1. electron-impact ion-pair formation from gas-phase CHBrI2 giving CHI2⁺ and Br⁻: r²SCAN-D4//ωB97X-D3(BJ) (remark: not checked against measurements) E_th (thermochemical, 0 K) 6.81 eV
2. gas-phase ion-pair formation e⁻ + PhNHMe → C6H6N⁺ (SMILES [NH]c1ccccc1) + CH3⁻ + e⁻, parent molecule: N-methylaniline: CCSD(T)//ωB97X-D3(BJ) (remark: not checked against measurements) E_th (thermochemical, 0 K) 10.97 eV
3. gas-phase ion-pair formation e⁻ + AlH(iBu) → Al(iBu)⁺ + H⁻ + e⁻: ωB97M-V//ωB97X-D3(BJ) (remark: not checked against measurements) E_th (thermochemical, 0 K) 8.30 eV
4. gas-phase HOBB(OH)2⁺ production via e⁻ + B2(OH)4 → HOBB(OH)2⁺ + OH + 2e⁻, parent molecule: tetrahydroxydiboron: r²SCAN-D4//ωB97X-D3(BJ) (remark: not checked against measurements; a structure keeps a stray imaginary mode) E_th (thermochemical, 0 K) 12.40 eV